We ran PBEsol+SOC on monoclinic MoTeS4 (P2/m) and found that its DOS within ~0.4 eV of EF is 0.427 states/eV per atom, its largest single-site spin moment (m_max) is 1.728 Bohr magnetons and its maximum absolute site-resolved orbital moment m_orb is 0.047 Bohr magnetons.

When tetragonal hafnium titanium vanadium germanide (HfTiV2Ge2) (I4mm) is calculated with r2SCAN+rVV10, the DOS within ~0.4 eV of EF is 0.534 states/eV per atom.

When TaWO4 (P-421m) is calculated with r²SCAN, the DOS within ~0.4 eV of EF is 0.339 states/eV per atom.

When trigonal Hf4S2Se5Te (P3m1) is calculated with r²SCAN, the DOS within ~0.4 eV of EF is 0.175 states/eV per atom.